| crystal | case | method | remark | result |
|---|---|---|---|---|
| free-standing (001) slab of monoclinic (P21/c) ZrO2 with 6 cation layers | 2×1 cell, bare, doped with 1 Sn for Zr per 54 Å² cell, dopants in the outermost cation layer | r2SCAN+rVV10 | this method missed its lab check | segregation energy from the film's middle (negative if favorable) -0.137 eV per Sn |
| (10-10) surface of α (corundum, R-3c) Ga2O3 | with water at a chemical potential of -1.5 eV from a free molecule's energy at 0 K, lowest termination found | r2SCAN+rVV10 | this method missed its lab check | surface energy 1.75 J/m² |